- AlSr₂O₄ (space group I4/mmm): r2SCAN a 3.782 Å, cell length c 12.54 Å, density ρ 4.929 g/cc, average nearest-neighbor distance 2.087 Å
- Mg2Pd2Al (space group Immm): HSE06 cell volume per atom 17.5 Å3/atom
- KTaAs2 (space group I-42d), +1.6% biaxial strain in the (001) plane, other dimensions held: r2SCAN ΔE vs. the undeformed cell 3.256 meV atom⁻¹, average of the two in-plane principal stresses (tension taken as positive) 0.922 GPa
- Ga₂SbSe (space group P4/mmm): MACE-MPA-0 (machine-learned potential) cell volume per atom 22.5 Å3/atom
- La₃Sr₂BaN₃O₃ (space group Cm): r2SCAN frequency of the highest optical mode at Γ in the computed cell 463.1 1/cm, ΔE_mix vs. R3m BaLaNO and R3m SrLaNO 3.937 meV atom⁻¹
- Rb2SiH6 (space group Fm-3m): AM05 lowest optical phonon frequency at Γ (imaginary shown as negative) 80.57 1/cm
- Ga₅ZnLu (space group P4/mmm): PBEsol ΔEf -0.24 eV atom⁻¹
- Au₂InSb (space group Pm), uniaxial strain ∥ [010]: -0.75%: r2SCAN lowest optical phonon frequency at Γ (imaginary shown as negative) 30.50 1/cm